Computed values

Formula & Space group & Method & Remark & Result \\
\hline
ZrSe3(001)/BaSiO3(001) & - & r2SCAN+rVV10 with HSE06 band edges & - & valence band offset Ev(ZrSe3) − Ev(BaSiO3) 1.10 eV; conduction band offset Ec(ZrSe3) − Ec(BaSiO3) -4.41 eV \\
Hf(10-10) on a Na2Te(110) substrate, coincidence cell 3 & - & r2SCAN+rVV10 & this method failed a lab check: work of separation & work of separation (WoS) 1.31 J m⁻² \\
Fd-3m TiW(111) [bcc (111)] on P-3m1 CaMg2Sb2(0001) & - & r2SCAN+rVV10 & this method failed a lab check: work of separation & work of separation (WoS) 2.75 J m⁻² \\
Zn0.3125Cd0.6875Se/Cd0.75Mg0.25S on InP(001) & - & HSE06 with spin–orbit coupling & - & conduction band offset Ec(Cd0.75Mg0.25S) − Ec(Zn0.3125Cd0.6875Se) 0.231 eV; valence band offset Ev(Zn0.3125Cd0.6875Se) − Ev(Cd0.75Mg0.25S) 0.749 eV; computed bandgap of Zn0.3125Cd0.6875Se 1.56 eV; computed bandgap of Cd0.75Mg0.25S 2.54 eV \\
ML PdSe2/Re(0001) interface & - & r2SCAN+rVV10 & the sheet didn't stay whole & ideal work of separation (unrelaxed) 4.00 J m⁻²; sheet-to-surface distance 2.10 Å; contact work function 5.04 eV; shift of the vacuum level caused by the 2D overlayer 0.186 eV \\
Rh(001) on InTaO4(010) & - & r2SCAN+rVV10 & this method failed a lab check: a work of adhesion's change between two substrates & interfacial cleavage energy 1.84 J m⁻²; W_adh (upper limit 2 × metal surface energy) 1.84 J m⁻²; wetting angle 114 degrees \\
Te(10-10)/BaSnO3(100) & - & r2SCAN+rVV10 with HSE06 band edges & - & valence band offset Ev(Te) − Ev(BaSnO3) 2.19 eV; conduction band offset Ec(Te) − Ec(BaSnO3) 0.0133 eV \\
AuAs2 & Pa-3 & DFT-r2SCAN & - & mass density 9.42 g/cc; ΔE vs. competing phases 44 meV/atom; cohesive energy 3.03 eV per atom; D(EF) 0.45 per eV per atom \\
Ag2SO4(111)/LaCuO2(11-20) & - & r2SCAN+rVV10 with HSE06 band edges & - & valence band offset Ev(Ag2SO4) − Ev(LaCuO2) -0.792 eV; conduction band offset Ec(Ag2SO4) − Ec(LaCuO2) -1.45 eV \\
P63/mmc NiAs(10-11) on R-3m NaScO2(0001) & - & r2SCAN+rVV10 with HSE06 band edges & this method failed a lab check: a barrier's change between two metals on one substrate & electron barrier height 4.05 eV; hole barrier height 1.73 eV \\
LiZn(110) on a TiO2(101) [I41/amd] substrate & - & r2SCAN+rVV10 & - & shortest nearest-neighbour distance across the interface 1.91 Å; interface dipole -1.09 eV \\
P6/mmm SrAg5(10-10) on P21/c Co2Al9(001) & - & r2SCAN+rVV10 & - & work of separation (WoS) 1.99 J m⁻²; shortest nearest-neighbour distance across the interface 2.49 Å; work function of SrAg5 minus that of Co2Al9 -0.173 eV \\
IrF3(0001) on a hexagonal MoTe2(0001) substrate & - & r2SCAN+rVV10 & - & work of separation (WoS) 0.747 J m⁻²; shortest nearest-neighbour distance across the interface 2.47 Å; interface dipole 2.52 eV \\
interface of InAlSb (In content 6.25%) with In0.25Ga0.75As0.1875Sb0.8125 on In0.0625Al0.9375Sb(001) & - & HSE06 with spin–orbit coupling & - & conduction band offset Ec(In0.25Ga0.75As0.1875Sb0.8125) − Ec(In0.0625Al0.9375Sb) -0.903 eV; valence band offset Ev(In0.0625Al0.9375Sb) − Ev(In0.25Ga0.75As0.1875Sb0.8125) -0.395 eV; computed bandgap of In0.0625Al0.9375Sb 1.52 eV; computed bandgap of In0.25Ga0.75As0.1875Sb0.8125 0.219 eV \\
bilayer with GeI2 on top of MgAl2S4 & - & r2SCAN+rVV10 & - & Eb 10.9 meV/Å^2; separation between the two sheets 3.66 Å; interface dipole 0.0219 eV \\
bilayer with ZrSSe on top of Mo0.25W0.75S2 & - & HSE06 with r2SCAN's spin-orbit shift & - & computed bandgap of Mo0.25W0.75S2 2.05 eV; computed bandgap of ZrSSe 1.38 eV \\